When a neutral Si vacancy (next to 4 Sn) in Sn5Ge4Si3 (space group Pm) (24-atom cell) is calculated with DFT (r2SCAN), the avg. 1NN radial relaxation around the defect (+ outward, − inward) is -0.407 Å and the displacement d_max of the most displaced host atom is 1.183 Å.
We ran DFT (r2SCAN) on a N_C center in hafnium lead carbide MAX phase (1 of 8 replaced) and found that its density of electronic states g(E) within roughly 0.4 eV on either side of the Fermi level is 0.371 states/eV per atom.
When a Pt_Pd center in LuPd2Si2 (space group I4/mmm, No. 139) (1 of 10 replaced) is calculated with DFT (r2SCAN), the lattice parameter along the a axis is 4.084 Å, the c lattice constant is 9.911 Å, the average nearest-neighbor distance at the 4-coordinate dopant site is 2.435 Å and the volume change per atom is 0.067 %.
We ran MS1 on Ag4Cu (space group I4/mmm, No. 139) and found that its density of electronic states g(E) within roughly 0.4 eV on either side of the Fermi level is 0.255 states/eV per atom.
When a (110) slab of Nb5Mo3 (space group P4/mmm, No. 123) (6.8 Å thick film) is calculated with hybrid DFT (HSE06) (remark: doubtful: it includes the strain energy of another functional's geometry), the surface energy σ is 2.76 J m⁻².
We ran DFT (PBEsol) on a Si_Al center in Y2CoAl (space group P4/mmm, No. 123) (1 of 8 replaced) and found that its density of electronic states g(E) within roughly 0.4 eV on either side of the Fermi level is 0.588 states/eV per atom, its spin polarisation near the Fermi level is 1.64 %, its total spin magnetic moment of the cell is 4.937 Bohr magnetons and its maximum local spin moment is 0.946 Bohr magnetons.
When a Ti_Ta center in TaMo3 (space group P4/nmm, No. 129) (1 of 8 replaced) is calculated with hybrid DFT (HSE06), the density of electronic states g(E) within roughly 0.4 eV on either side of the Fermi level is 0.341 states/eV per atom.
We ran SOGGA on a neutral Co vacancy (site 1 of 5) in Co7Ge (space group Pmm2) (32-atom cell, Ge-rich) (remark: doubtful: it includes the strain energy of another functional's geometry) and found that its E_form is 2.32 eV.